Simulation summary

With PBE0-D3(BJ) on r2SCAN+rVV10 geometries, we obtain for one H2 molecule in amorphous hydrogenated silicon carbide (a-SiC:H) containing 42 at.% hydrogen (Si40C44H60 model) (at one cell's bottleneck, centred 1.23 Å from the nearest atom of the undisturbed glass, closest contact H to H 1.76 Å) (remark: not checked against measurements; the glass is a bond-switching model) a gas permeation barrier, taken as the maximum insertion energy along the easiest path through the glass with respect to the free gas of 0.27 eV and an activation energy for diffusion, from the most stable site to the top of the easiest path through the glass of 0.41 eV. With rev-vdW-DF2 on r2SCAN+rVV10 geometries, we obtain for one Ne atom in amorphous SiO2 (at one cell's bottleneck, in a ring of 9 Si and 9 O atoms, centred 2.62 Å from the nearest atom of the undisturbed glass, closest contact Ne to O 2.69 Å) (remark: not checked against measurements; a learned potential made the glass) a gas permeation barrier, taken as the maximum insertion energy along the easiest path through the glass with respect to the free gas of 0.03 eV and an activation energy for diffusion, from the most stable site to the top of the easiest path through the glass of 0.11 eV. Calculations on one HF molecule in methylated silica glass (SiCOH) with equal numbers of methyl groups and Si atoms (simulation cell Si22C22O33H66) (at one cell's bottleneck, centred 1.2 Å from the nearest atom of the undisturbed glass, closest contact H to O 1.58 Å) with PBE0-D3(BJ) on r2SCAN+rVV10 geometries (remark: not checked against measurements; the glass is a bond-switching model; one of the path's saddles is unconfirmed, so the barrier may be too low; a lower path may be missing) yield a gas permeation barrier, taken as the maximum insertion energy along the easiest path through the glass with respect to the free gas of -0.15 eV and an activation energy for diffusion, from the most stable site to the top of the easiest path through the glass of 0.33 eV. With PBE0-D3(BJ) on r2SCAN+rVV10 geometries, we obtain for one Kr atom in hydrogenated amorphous silicon carbonitride (a-SiCN:H, 39 at.% H, Si36N22C28H54 cell) (at one cell's bottleneck, centred 2 Å from the nearest atom of the undisturbed glass, closest contact Kr to H 2.26 Å) (remark: not checked against measurements; the glass is a bond-switching model) a gas permeation barrier, taken as the maximum insertion energy along the easiest path through the glass with respect to the free gas of 0.78 eV and an activation energy for diffusion, from the most stable site to the top of the easiest path through the glass of 0.84 eV. Calculations on one CO molecule in OSG (SiCOH) with two methyl groups per three Si atoms (modeled as Si27C18O45H54) (at one cell's bottleneck, centred 1.38 Å from the nearest atom of the undisturbed glass, closest contact O to H 2.39 Å) with r2SCAN on r2SCAN+rVV10 geometries (remark: not checked against measurements; the glass is a bond-switching model; one of the path's saddles is unconfirmed, so the barrier may be too low) yield a gas permeation barrier, taken as the maximum insertion energy along the easiest path through the glass with respect to the free gas of 0.40 eV and an activation energy for diffusion, from the most stable site to the top of the easiest path through the glass of 0.47 eV. With PBE0-D3(BJ) on r2SCAN+rVV10 geometries, we obtain for one Kr atom in SiOCN (amorphous, 11 at% H, model formula Si40O40N18C10H14) (at one cell's bottleneck, in a ring of 7 Si, 2 N and 5 O atoms, centred 1.83 Å from the nearest atom of the undisturbed glass, closest contact Kr to O 2.57 Å) (remark: not checked against measurements; the glass is a bond-switching model) a gas permeation barrier, taken as the maximum insertion energy along the easiest path through the glass with respect to the free gas of 3.40 eV and an activation energy for diffusion, from the most stable site to the top of the easiest path through the glass of 3.77 eV. With r2SCAN+rVV10, we obtain for one N2 molecule in PSG with a cation fraction P/(P + Si) of 1/9 (model Si32P4O74) (at one cell's bottleneck, in a ring of 9 Si and 9 O atoms, centred 1.45 Å from the nearest atom of the undisturbed glass, closest contact N to O 2.60 Å) (remark: not checked against measurements; the glass is a bond-switching model) a gas permeation barrier, taken as the maximum insertion energy along the easiest path through the glass with respect to the free gas of 0.94 eV, an activation energy for diffusion, from the most stable site to the top of the easiest path through the glass of 1.28 eV and a ZPE correction to the activation energy of permeation of 0.05 eV. With r2SCAN on r2SCAN+rVV10 geometries, we obtain for one H2 molecule in amorphous BN with sp² bonding (at one cell's bottleneck, centred 1.6 Å from the nearest atom of the undisturbed glass, closest contact H to N 1.50 Å) (remark: not checked against measurements; the glass is a bond-switching model; for the intact gas, which may also react with the glass; the gas reacts beyond the saddle) a gas permeation barrier, taken as the maximum insertion energy along the easiest path through the glass with respect to the free gas of 2.31 eV and an activation energy for diffusion, from the most stable site to the top of the easiest path through the glass of 2.36 eV. Calculations on one Ar atom in amorphous AlN (at one cell's bottleneck, centred 1.41 Å from the nearest atom of the undisturbed glass, closest contact Ar to Al 2.11 Å) with r2SCAN+rVV10 (remark: not checked against measurements; a learned potential made the glass; bonds of the glass change; one of the path's saddles is unconfirmed, so the barrier may be too low; a lower path may be missing) yield a gas permeation barrier, taken as the maximum insertion energy along the easiest path through the glass with respect to the free gas of 6.60 eV, an activation energy for diffusion, from the most stable site to the top of the easiest path through the glass of 4.97 eV and a ZPE correction to the activation energy of permeation of 0.04 eV. With r2SCAN on r2SCAN+rVV10 geometries, we obtain for one H2 molecule in amorphous SiOₓ with x = 1.5 (modelled as Si44O66) (at one cell's bottleneck, in a ring of 8 Si and 6 O atoms, centred 2.05 Å from the nearest atom of the undisturbed glass, closest contact H to O 2.05 Å) (remark: not checked against measurements; the glass is a bond-switching model) a gas permeation barrier, taken as the maximum insertion energy along the easiest path through the glass with respect to the free gas of 0.58 eV and an activation energy for diffusion, from the most stable site to the top of the easiest path through the glass of 0.62 eV. Calculations on one He atom in Si4O5N2 with an amorphous structure (at one cell's bottleneck, in a ring of 8 Si, 3 N and 5 O atoms, centred 1.98 Å from the nearest atom of the undisturbed glass, closest contact He to O 2.21 Å) with r2SCAN+rVV10 (remark: not checked against measurements; a learned potential made the glass) yield a gas permeation barrier, taken as the maximum insertion energy along the easiest path through the glass with respect to the free gas of 0.46 eV, an activation energy for diffusion, from the most stable site to the top of the easiest path through the glass of 0.50 eV and a ZPE correction to the activation energy of permeation of 0.05 eV. With PBE0-D3(BJ) on r2SCAN+rVV10 geometries, we obtain for one H2 molecule in Ta2O5 with an amorphous structure (at one cell's bottleneck, in a ring of 5 Ta and 5 O atoms, centred 1.48 Å from the nearest atom of the undisturbed glass, closest contact H to O 2.12 Å) (remark: not checked against measurements; a learned potential made the glass) a gas permeation barrier, taken as the maximum insertion energy along the easiest path through the glass with respect to the free gas of 0.95 eV and an activation energy for diffusion, from the most stable site to the top of the easiest path through the glass of 1.04 eV.